Compound; Space group; Method; Bulk modulus [GPa]
Nb3MoCo2; Fmm2, #42; PET-OMat-S (machine-learned potential); 205